Computed values

SiO2(101) (α-cristobalite, single SiOH: 4.9 nm⁻²), C atom (in C13H17Hf; bonded to 3 H and Hf) of the adsorbed product of the step O-H* + Hf(MeCp)2Me(OMe) → O-Hf(MeCp)2Me* + MeOH, adsorption density 0.61 nm⁻² by r2SCAN ΔSCF on r2SCAN+rVV10 geometries (remark: not checked against measurements; the product may have lower forms) => core-level C 1s binding-energy shift (relative to C bonded to 3 H and Hf in gaseous Hf(MeCp)2Me(OMe)) 0.60 eV, initial-state part of the C 1s shift (relative to C bonded to 3 H and Hf in gaseous Hf(MeCp)2Me(OMe)) 1.20 eV, final-state (screening) part of the C 1s shift (relative to C bonded to 3 H and Hf in gaseous Hf(MeCp)2Me(OMe)) -0.60 eV